First-principles data

When a surface Ga atom (bonded to 4 N, and to Al of the adsorbate; 1.1 Å below the adsorbate-free surface's top heavy atom) beside reacted AlCl3 (split into AlCl2 (on Ga and N) and Cl (on Ga)) on bare, unpassivated (10-10) GaN (areal coverage of 1.01 per square nanometer) is calculated with r2SCAN on r2SCAN+rVV10 geometries (remark: other products may be lower), the net Bader charge of the gallium atom in the ground state is 1.56 e and the QTAIM charge of Ga in the presence of the core hole, including the hole's charge is 1.88 e.